- CN<sub>2</sub>TiV<sub>2</sub> (space group I4mm): LDA (VWN) density of states within about 0.2 eV of the Fermi level 0.557 states/eV per atom
- Pd<sub>2</sub>Ti (space group I4/mmm), uniaxial strain ε = +3% along [100]: LDA (remark: doubtful) energy relative to the unstrained cell -6.961 meV/atom
- GeNi<sub>2</sub>Pd (space group P4/mmm): PBEsol (remark: without LO-TO splitting) highest zone-center phonon 275 cm⁻¹
- AgAuCl<sub>4</sub>Zn (space group I-4): PBEsol electron effective mass 0.33 electron masses